{"compound": "Tl2InSbS4", "space_group": "I-42m", "method": "AM05", "remark": "doubtful: the cell and its end members may not have kept one structure", "energy of mixing from Tl3SbS4 and In3SbS4 in the I-43m structure [meV/atom]": 1.035}